First-principles data

Calculations on a-C₀.₆₂N₀.₁₆Si₀.₁₄H₀.₀₈ (2.370 g/cc) with r2SCAN+rVV10 (remark: a learned potential made the glass) yield a minimum thermal conductivity at 300 K (Cahill-Pohl model) of 1.7 W/m·K, a high-temperature k_min from the Cahill model of 2.7 W/m·K, a speed of sound (longitudinal) of 10.1 km s⁻¹ and a transverse sound speed cT of 5.83 km s⁻¹.